Calculated properties

At the r2SCAN+rVV10 level, F-43m BN(100) on P4/mbm RbAlF4(001) shows a work of separation W$_{sep}$ of 0.317 J/m^2, a shortest interatomic distance across the interface of 3.07 Å and an interfacial dipole of 0.858 eV.

At the r2SCAN+rVV10 level, a F$\bar{4}$3m ZnSe (110)/P4/nmm SnO (001) junction shows a work of separation W$_{sep}$ of 0.365 J/m^2, a shortest interatomic distance across the interface of 2.75 Å and an interfacial dipole of 0.805 eV.

At the r2SCAN+rVV10 with HSE06 band edges level, Pmmn Cu$_3$Sn (100)/Fm$\bar{3}$m Li$_2$Te (111) (remark: this method failed a lab check: a barrier's change between two metals on one substrate) shows an n-type barrier height of 1.94 eV and a p-type barrier height of 0.984 eV.

At the r2SCAN+rVV10 level, a Re (0001)/MgCO$_3$ (10$\bar{1}$4) (calcite type) stack (remark: this method failed a lab check: a work of adhesion's change between two substrates) shows a work of separation W$_{sep}$ of 0.670 J/m^2, a work of adhesion (limited to the metal's work of cohesion) of 0.675 J/m^2 and an equilibrium contact angle of 142 deg.

At the r2SCAN+rVV10 level, a F$\bar{4}$3m AlAs (110)/Fm$\bar{3}$m Rb$_2$Se (110) junction, fit 3 shows a work of separation W$_{sep}$ of 0.572 J/m^2, a shortest interatomic distance across the interface of 2.37 Å and an interfacial dipole of 2.51 eV.

At the r2SCAN+rVV10 level, an I4/mmm In (110)/F$\bar{4}$3m GaN (110) junction shows a shortest interatomic distance across the interface of 2.22 Å and an interfacial dipole of -0.473 eV.

At the r2SCAN+rVV10 with HSE06 band edges level, P213 RuSi(110) on F-43m BeTe(110) shows a valence band offset E$_v$(film) − E$_v$(substrate) of 0.547 eV and a conduction band offset E$_c$(film) − E$_c$(substrate) of -1.14 eV.

According to DFT-r2SCAN, the amorphous SiO$_2$/HfO$_2$ interface modified by an oxide layer of 50 at.% Nb and 50 at.% Sr on a cation basis (remark: a learned potential made the glass) has a threshold voltage shift of -0.762 V, an increase in stack thickness of 2.91 Å and an energy per cation relative to the crystalline oxide of -0.751 eV.

At the DFT-r2SCAN level, NaMnAs (No. 129) shows a magnetization M of 0.0 μ_B/atom.

At the an estimate of the branch point (r2SCAN+rVV10) level, Hg$_4$InGa$_7$O$_{16}$ (No. 12) shows an E$_{BP}$ − E$_{VBM}$ of 2.49 eV.

At the r2SCAN+rVV10 level, a Hf (0001)/LiYF$_4$ (112) (scheelite type) stack shows an interfacial spacing d of 1.84 Å.

According to r2SCAN+rVV10, a P4$_2$/mnm TiO$_2$ (101)/R$\bar{3}$m CdCN$_2$ (01$\bar{1}$2) junction, fit 2 has a work of separation W$_{sep}$ of 0.796 J/m^2, a shortest interatomic distance across the interface of 2.15 Å and an interfacial dipole of 0.887 eV.

According to r2SCAN+rVV10, a Pbam Ru$_5$Si$_3$ (110)/P$\bar{3}$m1 Mg$_3$Sb$_2$ (0001) junction has a shortest interatomic distance across the interface of 2.56 Å and an interfacial dipole of 1.55 eV.

At the DFT-r2SCAN level, Ti$_2$WIn (No. 123) shows a bulk modulus K of 145 GPa.

At the r2SCAN+rVV10 level, a Pm$\bar{3}$m FeCo (110)/Fm$\bar{3}$m ThO$_2$ (110) junction shows a shortest interatomic distance across the interface of 2.09 Å and an interfacial dipole of 3.14 eV.

At the r2SCAN+rVV10 with HSE06 band edges level, F-43m GaSb(110) on Fm-3m Li2Se(110) shows a valence band offset E$_v$(film) − E$_v$(substrate) of 2.41 eV and a conduction band offset E$_c$(film) − E$_c$(substrate) of -0.656 eV.

According to r2SCAN+rVV10, Fm-3m Ca(111) on P21/m MoTe2(001) has a work of separation W$_{sep}$ of 1.34 J/m^2, a shortest interatomic distance across the interface of 3.05 Å and a V$_{CPD}$ of -1.58 eV.

At the HSE06 + SOC level, the In$_{0.6875}$Ga$_{0.3125}$As$_{0.75}$P$_{0.25}$/Al$_{0.625}$In$_{0.375}$As heterojunction, strained to InP (001) shows a conduction band offset E$_c$(second layer) − E$_c$(first layer) of 0.683 eV, a valence band offset E$_v$(first layer) − E$_v$(second layer) of 0.205 eV, a calculated energy gap of the first layer of 0.723 eV and a calculated energy gap of the second layer of 1.61 eV.

At the r2SCAN+rVV10 level, a P6$_3$/mmc TaS$_2$ (0001)/C2/m NbSb$_2$ (001) junction, fit 4 shows a work of separation W$_{sep}$ of 1.83 J/m^2, a shortest interatomic distance across the interface of 2.41 Å and a V$_{CPD}$ of 2.33 eV.

According to HSE06 + SOC, the GaSb/Al$_{0.9375}$Ga$_{0.0625}$As$_{0.5625}$Sb$_{0.4375}$ heterojunction, strained to AlAs$_{0.55}$Sb$_{0.45}$ (001) has a conduction band offset E$_c$(second layer) − E$_c$(first layer) of -0.0610 eV, a valence band offset E$_v$(first layer) − E$_v$(second layer) of 0.953 eV, a calculated energy gap of the first layer of 0.650 eV and a calculated energy gap of the second layer of 1.54 eV.

According to DFT-r2SCAN, Ba$_3$TiO$_4$(O$_2$) (No. 161) has a ρ$_{calc}$ of 5.33 g/cm³, a decomposition energy (negative if stable) of 69 meV per atom and a cohesive energy of the solid of 5.64 eV atom⁻¹.

According to DFT-HSE06, alpha-NaFeO2-type SrHfN$_2$ has a calculated smallest valence-to-conduction band separation at the same k-point of 1.85 eV.

At the r2SCAN+rVV10 with HSE06 band edges level, Pnnm OsSb2(010) on P21/c LaVO4(001) shows a valence band offset E$_v$(film) − E$_v$(substrate) of 3.08 eV and a conduction band offset E$_c$(film) − E$_c$(substrate) of -1.15 eV.

At the DFT-r2SCAN level, Sc$_3$GaO (No. 221) shows an energy released on reaction with solid magnesium of 0.00 eV per Mg atom and a first-step magnesium uptake by weight of starting material of 0.0 %.